Computed values

InAl2Se3 (C2/m) | rev-vdW-DF2 | cell volume per atom 27 Å^3/atom
NiCu6Ru2 (Immm) | PET-OMat-S (machine-learned potential) | cell volume per atom 12 Å^3/atom
Mg4GaSn (P4/mmm) | DFT-PBEsol | cell volume per atom 24 Å^3/atom
Pd5Zn (C2/m) | DFT (r2SCAN) | cell volume per atom 15 Å^3/atom